DFT results

CeRbCl₅ in C2/c was studied in r2SCAN+rVV10 shifted to the HSE06 gap, where its index of refraction at 589 nm for light polarized 12° from the c-axis equals 1.81, its n_b(589 nm) equals 1.98 and its RI at 589 nm (vibration direction 37° from a) equals 1.98.
Within r2SCAN+U shifted to the HSE06 gap, CeAsO₃ in P2₁/c is found to have a n_b(589 nm) of 2.00, a RI at 589 nm (vibration direction 34° from a) of 2.01 and an index of refraction at 589 nm for light polarized 47° from the c-axis of 2.05.
WTiZnO₆ in P3̄1c was studied in r2SCAN shifted to the HSE06 gap, where its ordinary refractive index at 589 nm equals 2.47 and its refractive index along the c axis at 589 nm equals 2.27.
Within r2SCAN+U+rVV10 shifted to the HSE06 gap, VPbK₂Cl₈ in P2/m is found to have an index of refraction at 589 nm for light polarized 44° from the c-axis of 1.99, a n_b(589 nm) of 2.10 and a RI at 589 nm (vibration direction 42° from a) of 2.30.